Within CCSD(T) at the basis limit, the insertion reaction of SiH(SiH3) with the H3Si–OSiH3 σ bond is found to have a binding energy of the complex of 57.52 kJ/mol, an insertion barrier of -29.86 kJ/mol and a reaction energy of -214.72 kJ/mol. the insertion reaction of SiF(OH) with the Cl3Si–PH2 σ bond was studied in HSE06 (Psi4), where its binding energy of the complex equals 3.54 kJ/mol, its insertion barrier equals 58.86 kJ/mol and its reaction energy equals -124.09 kJ/mol. Within ωB97M-V (PySCF), the insertion reaction of GaF with the H3Sn–SbH2 σ bond is found to have a binding energy of the complex of 16.14 kJ/mol, an insertion barrier of 131.18 kJ/mol and a reaction energy of -15.60 kJ/mol. the insertion reaction of AlCl with the H3Si–NH2 σ bond was studied in r²SCAN (Psi4), where its binding energy of the complex equals 36.21 kJ/mol, its insertion barrier equals 36.52 kJ/mol and its reaction energy equals -138.56 kJ/mol.